Computed values

When Ag2Hg2I3 (C2/m) is calculated with r2SCAN+rVV10, the reflectance (450 nm) is 24 %, the reflectance (550 nm) is 19 %, the reflectance (633 nm) is 18 % and the reflectance (650 nm) is 18 %.
We ran DFT-r2SCAN on Zr4SiTe2 (I4/mcm) and found that its reflectance (450 nm) is 40 %, its reflectance (550 nm) is 45 %, its reflectance (633 nm) is 51 % and its reflectance (650 nm) is 52 %.
We ran DFT-r2SCAN on Mg3Pd7P2 (Cmmm) and found that its reflectance (450 nm) is 56 %, its reflectance (550 nm) is 62 %, its reflectance (633 nm) is 64 % and its reflectance (650 nm) is 64 %.
We ran DFT-r2SCAN on La3Cu2Ga7 (R-3m) and found that its reflectance (450 nm) is 61 %, its reflectance (550 nm) is 63 %, its reflectance (633 nm) is 62 % and its reflectance (650 nm) is 62 %.
We ran DFT-r2SCAN on Sc4CoAu3 (P4/mmm) and found that its reflectance (450 nm) is 34 %, its reflectance (550 nm) is 36 %, its reflectance (633 nm) is 43 % and its reflectance (650 nm) is 44 %.
We ran DFT-r2SCAN on Sc2Zr5Al (Amm2) and found that its reflectance (450 nm) is 56 %, its reflectance (550 nm) is 56 %, its reflectance (633 nm) is 59 % and its reflectance (650 nm) is 59 %.
We ran r2SCAN+rVV10 on PuICl (P3m1) and found that its reflectance (450 nm) is 11 %, its reflectance (550 nm) is 10 %, its reflectance (633 nm) is 12 % and its reflectance (650 nm) is 13 %.
We ran DFT-r2SCAN on BaPd2AuP (P4/nmm) and found that its reflectance (450 nm) is 40 %, its reflectance (550 nm) is 48 %, its reflectance (633 nm) is 49 % and its reflectance (650 nm) is 48 %.
When Zr5SbAs2 (I4/mcm) is calculated with DFT-r2SCAN, the reflectance (450 nm) is 43 %, the reflectance (550 nm) is 46 %, the reflectance (633 nm) is 53 % and the reflectance (650 nm) is 54 %.
When Sc2CoIr3Si4 (P-4m2) is calculated with DFT-r2SCAN, the reflectance (450 nm) is 48 %, the reflectance (550 nm) is 50 %, the reflectance (633 nm) is 51 % and the reflectance (650 nm) is 53 %.
When NdAg2In (Fm-3m) is calculated with DFT-r2SCAN, the reflectance (450 nm) is 47 %, the reflectance (550 nm) is 57 %, the reflectance (633 nm) is 55 % and the reflectance (650 nm) is 54 %.
We ran DFT-r2SCAN on Mg4Pt2Cu (R-3m) and found that its reflectance (450 nm) is 62 %, its reflectance (550 nm) is 71 %, its reflectance (633 nm) is 76 % and its reflectance (650 nm) is 76 %.
When Cu5Au2Zn (I4/mmm) is calculated with DFT-r2SCAN, the reflectance (450 nm) is 59 %, the reflectance (550 nm) is 71 %, the reflectance (633 nm) is 83 % and the reflectance (650 nm) is 85 %.
We ran DFT-r2SCAN on Y3Cu4Ge2Si2 (Immm) and found that its reflectance (450 nm) is 49 %, its reflectance (550 nm) is 46 %, its reflectance (633 nm) is 49 % and its reflectance (650 nm) is 50 %.
We ran DFT-r2SCAN on Ba2RuCuGa6 (R-3m) and found that its reflectance (450 nm) is 54 %, its reflectance (550 nm) is 57 %, its reflectance (633 nm) is 52 % and its reflectance (650 nm) is 52 %.
When SrAg5Zn7 (Imm2) is calculated with DFT-r2SCAN, the reflectance (450 nm) is 73 %, the reflectance (550 nm) is 78 %, the reflectance (633 nm) is 82 % and the reflectance (650 nm) is 83 %.
We ran r2SCAN+rVV10 on TlCa3I8 (R-3m) and found that its reflectance (450 nm) is 13 %, its reflectance (550 nm) is 11 %, its reflectance (633 nm) is 11 % and its reflectance (650 nm) is 12 %.
We ran DFT-r2SCAN on Nb2Pd9Zn (P4/mmm) and found that its reflectance (450 nm) is 59 %, its reflectance (550 nm) is 63 %, its reflectance (633 nm) is 64 % and its reflectance (650 nm) is 64 %.
We ran DFT-r2SCAN on Nb3Au2 (I4/mmm) and found that its reflectance (450 nm) is 57 %, its reflectance (550 nm) is 57 %, its reflectance (633 nm) is 54 % and its reflectance (650 nm) is 54 %.
When YbZn2P2 (P-3m1) is calculated with DFT-r2SCAN, the reflectance (450 nm) is 39 %, the reflectance (550 nm) is 32 %, the reflectance (633 nm) is 32 % and the reflectance (650 nm) is 32 %.
We ran DFT-r2SCAN on BaNi2Cu (R-3m) and found that its reflectance (450 nm) is 48 %, its reflectance (550 nm) is 53 %, its reflectance (633 nm) is 57 % and its reflectance (650 nm) is 58 %.
When MnRh2Zn (Fm-3m) is calculated with DFT-r2SCAN, the reflectance (450 nm) is 53 %, the reflectance (550 nm) is 54 %, the reflectance (633 nm) is 56 % and the reflectance (650 nm) is 56 %.
When Mg2Hf4Zr (Cmmm) is calculated with DFT-r2SCAN, the reflectance (450 nm) is 58 %, the reflectance (550 nm) is 57 %, the reflectance (633 nm) is 63 % and the reflectance (650 nm) is 64 %.
We ran DFT-r2SCAN on Zr3Ni20B6 (Fm-3m) and found that its reflectance (450 nm) is 50 %, its reflectance (550 nm) is 58 %, its reflectance (633 nm) is 56 % and its reflectance (650 nm) is 57 %.